Computed values

Crystal & Symmetry & Theory & Highest phonon frequency [cm-1] & Highest longitudinal phonon frequency at gamma [cm-1] & Mean phonon frequency [cm-1] & Debye temperature of the mean phonon frequency [K] & Widest phonon gap [cm-1] & Zero point energy [meV/atom] \\
\hline
C7H7CaNO6 & C2/c, No. 15 & r²SCAN+rVV10 & 3503 & 3503 & 990 & 1899 & 1488 & 184.1 \\
ZrCl4 (zirconium chloride) & P2/c, No. 13 & r²SCAN+rVV10 & 432 & 432 & 177 & 340 & 48 & 33.0 \\